Simulation summary

r²SCAN+rVV10 run on tetragonal GaMnTl₂Se₄ (I-4) finished: E above hull = 71 meV/atom, cohesive energy per atom = 3.35 eV/atom, ρ = 6.62 g cm⁻³, spin-orbit-corrected formation energy per atom = -0.566 eV/atom
hybrid DFT (HSE06) run on trigonal AlGaRaO₄ (P321) finished: computed minimum direct band gap = 5.00 eV, computed E_g (with SOC) = 4.90 eV, computed lowest direct energy gap with spin–orbit effects = 4.97 eV